{"compound": "reaction MoH2Cp2* → MoHCp2* + H* on Mo(110) precovered with 1.1 (Cp) per nm²", "system": "1.75 nm² cell", "method": "harmonic transition-state theory on RPBE//rev-vdW-DF2", "remark": "it may split as it lands; the barrier may be far too high, as the path may not begin at the reactant's lowest pose; only an estimate, as no saddle converged; may be too fast, as any rise to the separated fragments isn't counted", "base-10 logarithm of the forward reaction rate constant in s⁻¹ at 200 °C": 11.6, "base-10 logarithm of the forward reaction rate constant in s⁻¹ at 300 °C": 12.0, "base-10 logarithm of the forward reaction rate constant in s⁻¹ at 400 °C": 12.3}
{"compound": "elementary step TiBr3* → TiBr2* + Br* on the Si-terminated (210) surface of TiSi (cell with b < c < a)", "method": "harmonic transition-state theory on RPBE//rev-vdW-DF2", "base-10 logarithm of the forward reaction rate constant in s⁻¹ at 200 °C": 6.9, "base-10 logarithm of the forward reaction rate constant in s⁻¹ at 300 °C": 7.9, "base-10 logarithm of the forward reaction rate constant in s⁻¹ at 400 °C": 8.6, "lg(k_rev/s⁻¹) at 300 °C, site-normalised, unit coverages": 10.1}
{"compound": "WBr* → W* + Br* on Si-terminated tetragonal WSi2(112)", "method": "harmonic transition-state theory on optB88-vdW//rev-vdW-DF2", "remark": "the same calculation in rev-vdW-DF2 missed its lab check on barriers", "base-10 logarithm of the forward reaction rate constant in s⁻¹ at 200 °C": -0.3, "base-10 logarithm of the forward reaction rate constant in s⁻¹ at 300 °C": 1.9, "base-10 logarithm of the forward reaction rate constant in s⁻¹ at 400 °C": 3.5, "lg(k_rev/s⁻¹) at 300 °C, site-normalised, unit coverages": 10.5}
{"compound": "SiH3Cl(ads) → SiH2Cl(ads) + H(ads) on CoSi2(110) with mixed Co/Si termination", "method": "harmonic transition-state theory on r²SCAN+rVV10//rev-vdW-DF2", "remark": "the same calculation in rev-vdW-DF2 missed its lab check on barriers; it probably has a faster way to split; the saddle is mainly another motion than the bond's breaking", "base-10 logarithm of the forward reaction rate constant in s⁻¹ at 200 °C": 11.4, "base-10 logarithm of the forward reaction rate constant in s⁻¹ at 300 °C": 11.5, "base-10 logarithm of the forward reaction rate constant in s⁻¹ at 400 °C": 11.6, "lg(k_rev/s⁻¹) at 300 °C, site-normalised, unit coverages": 1.7, "base-10 logarithm of the reactive sticking coefficient at 300 °C": -0.2}